Simulation summary

| Crystal | Symmetry | Case | Functional | Remark | Result |
|---|---|---|---|---|---|
| Zr4Y3LaO14 | R-3m, no. 166 | - | SevenNet-0 (machine-learned potential) | - | E_f -3.45 eV per atom |
| MnAl5 | P6322 | (10-10) surface, 12.4 Å film | DFT-LDA | doubtful: it includes the strain energy of another functional's geometry | surface energy σ 1.70 J/m2 |